First-principles data

r2SCAN+rVV10 predicts that the etch step (*Ge)(*Si)SiCl2 → the surface without it + SiCl2(g) (SiCl2 leaving; once the site has reacted with 1 HCl) on Si₀.₅Ge₀.₅(100)-(2×1) with its dimer atoms each bearing one Cl (1.22 nm² supercell) (remark: this method missed its lab check on barriers; a lower path may exist; includes the strain of a crowded layer; one random arrangement of the alloy; the saddle may be that of another motion) has an Ea of 2.16 eV and an overall barrier including desorption (largest rise from any state to a later one) of 2.89 eV.
HSE06-D3(BJ)//r2SCAN+rVV10 predicts that the reaction O-SiMe3* + H2O2 → O-SiMe2(OMe)* + H2O (oxidant's insertion; following O-H* + SiMe3(NMe2) → O-SiMe3* + HNMe2; the grafted Si is bonded to one O of the surface) on hydroxylated α-cristobalite SiO₂(101) with 4.9 single silanols per nm² (1.63 nm² supercell) (remark: not checked against measurements) has an activation barrier from the adsorbed state of 1.85 eV, a transition state energy with respect to the isolated reactants of 1.14 eV and a reverse activation barrier measured from the adsorbed final state of 5.37 eV.